| crystal | case | functional | remark | ¹⁷O QCC (C_Q) [MHz] |
|---|---|---|---|---|
| amorphous InGaZnO4 | O atom (bonded to 1 In, 2 Ga and 1 Zn; 3.39 Å from the defect) at an O vacancy (charge 0; the missing O was bonded to 1 In and 3 Ga; nearest metals Ga at 1.8 Å, Ga at 2.3 Å, Ga at 2.3 Å, In at 2.4 Å and Ga at 3.6 Å) | HSE06 on r²SCAN geometries | such values missed their lab check; a learned potential made the glass; it may ionize in a larger cell | 2.58 |